First-principles data

tantalum disilicide [I4/mmm, #139], (001) surface plane, 8.2 Å film by RPBE => density of states within about 0.2 eV of the Fermi level 0.388 states/eV per atom
WMoGe2Si2 [C2/m], (110) surface, 12.0 Å film by PBEsol => density of states within about 0.2 eV of the Fermi level 0.460 states/eV per atom
PdRu3 [Pm-3m], (111) surface, 17.5 Å film by r2SCAN+rVV10 => density of states within about 0.2 eV of the Fermi level 1.180 states/eV per atom
SrSnP [P4/nmm, #129], (100) surface plane, 10.8 Å film by PBEsol (remark: doubtful: the k-mesh, or the interpolation on it, may be too coarse) => density of states within about 0.2 eV of the Fermi level 0.359 states/eV per atom
ThAg<sub>2</sub> [P6/mmm, #191], (11-20) surface plane, 7.2 Å film by PBEsol => density of states within about 0.2 eV of the Fermi level 1.208 states/eV per atom
HfZr2N3 [Immm], (001) surface, 9.7 Å film by PBE => density of states within about 0.2 eV of the Fermi level 0.409 states/eV per atom
CsMn<sub>2</sub>P<sub>2</sub> [I4/mmm, #139], (101) surface plane, 10.9 Å film by LDA => density of states within about 0.2 eV of the Fermi level 0.664 states/eV per atom, spin polarisation near the Fermi level -39.49 %, largest spin moment on one atom 2.921 μB
titanium monoselenide [Pnma, #62], (001) surface plane, 9.3 Å film by PBEsol => density of states within about 0.2 eV of the Fermi level 1.396 states/eV per atom
KMo<sub>2</sub>AgC<sub>2</sub> [P-6m2, #187], (11-20) surface plane, 9.3 Å film by PBEsol => density of states within about 0.2 eV of the Fermi level 0.673 states/eV per atom
Ni<sub>3</sub>Te<sub>2</sub> [P2<sub>1</sub>/m, #11], (010) surface plane, 3.8 Å film by r2SCAN => density of states within about 0.2 eV of the Fermi level 0.758 states/eV per atom
Ti<sub>2</sub>GeSi<sub>3</sub> [C2, #5], (100) surface plane, 8.5 Å film by vdW-DF-C09 => density of states within about 0.2 eV of the Fermi level 0.479 states/eV per atom
rock salt indium arsenide by PBE+D3(BJ) => density of states within about 0.2 eV of the Fermi level 0.599 states/eV per atom, mean Fermi velocity 8.121 10⁵ m/s